When tetragonal (P42/nmc) Hf0.5Zr0.5O2:Dy with Dy at a cation-site fraction of 12.5% and compensating V_O at an O-site fraction of 3.12% (stress-free, one quasi-random Hf14Zr14Dy4O62 cell) is calculated with HSE06 on r²SCAN+rVV10 geometries (remark: the same calculation in r2SCAN+rVV10 missed its lab check; the tetragonal cell is distorted, and is tetragonal only on average; nearer to cubic than to tetragonal), the relative energy (polar Pca2_1 phase = 0) is -17.9 meV per formula unit. When an O atom (bonded to 1 In and 2 Ga; 3.22 Å from the defect) at interstitial H (charge +1; as a hydroxyl; nearest metals Zn at 2.4 Å, In at 2.5 Å, Zn at 2.6 Å, Ga at 3.3 Å and Ga at 3.7 Å) in reduced-density amorphous InGaZnO4 (ρ = 4.75 g cm⁻³) is calculated with HSE06 on r²SCAN geometries (remark: such values missed their lab check; a learned potential made the glass), the ¹⁷O QCC (C_Q) is -5.03 MHz. When beta′-AgCd (r2SCAN structure) is calculated with LAK (remark: the lattice has imaginary phonons at 295 K in one or more functionals), the ρ₀λ product (constant mean free path approximation) is 9.13 ×10⁻¹⁶ Ω m². When a zirconium self-interstitial in baddeleyite (ZrO2) (charge 0, atom: Zr with 7 O at 2.05 to 2.29 Å, 4.5 Å from the defect) is calculated with r2SCAN, the ground-state Bader charge of Zr is 2.65 e.